DFT results

1. TS for Cd-Te bond rupture in Cd(OH)(H₂O)₂-TeH (cluster model of CdTe) by aqueous OH⁻, 3 further explicit waters, etchant at 1 mol/L, hydrolysis; at this point: Cd-Te breaks: ωB97M-V/SMD//B3LYP-D4 Wiberg bond order between the central Cd and the leaving Te 0.04, central Cd atomic charge (IAO) 1.53 e, IAO charge on the leaving Te -0.77 e